Simulation summary

formula	space group	system	method	formation energy [eV/atom]
BeCu2SiTe4	I-42m	-	MACE-MPA-0 (machine-learned potential)	-0.16
LaPdIn2Si	I4mm, no. 107	-	DFT (r2SCAN)	-0.72
PbCdSn2Se4	P2/m, no. 10	-	PET-OMAD-S (machine-learned potential)	-0.46
TaSiSe2	P6_3/mmc, no. 194	-	DFT (r2SCAN)	-0.30
TiNbC	P-3m1, no. 164	ordered, space group P-3m1, 12% unlike pairs	DFT (r2SCAN)	-0.68
CuAgB2Se4	I-4	-	hybrid DFT (HSE06)	-0.18
Ni5AlAs	P4/mmm, no. 123	-	LAK	-0.30
AgZn5	Cmmm, no. 65	-	MACE-MPA-0 (machine-learned potential)	-0.01